According to harmonic transition-state theory on RPBE//rev-vdW-DF2, CH2OH* → CHOH* + H* on Ru(10-15) has a base-10 logarithm of the forward reaction rate constant in s⁻¹ at 200 °C of 10.6, a base-10 logarithm of the forward reaction rate constant in s⁻¹ at 300 °C of 11.1, a base-10 logarithm of the forward reaction rate constant in s⁻¹ at 400 °C of 11.5 and a base-10 logarithm of the per-site reverse rate constant in s⁻¹ at 300 °C and unit coverages of 8.0.

According to harmonic transition-state theory on RPBE//rev-vdW-DF2, the reaction MoH2Cp2* → MoH2(cyclo[CCHCHCHCH])(Cp)* + H* on Mo(110) precovered with 1.1 (Cp) per nm² (1.75 nm² cell) (remark: it may split as it lands; may be too fast, as any rise to the separated fragments isn't counted) has a base-10 logarithm of the forward reaction rate constant in s⁻¹ at 200 °C of 4.7, a base-10 logarithm of the forward reaction rate constant in s⁻¹ at 300 °C of 6.2 and a base-10 logarithm of the forward reaction rate constant in s⁻¹ at 400 °C of 7.3.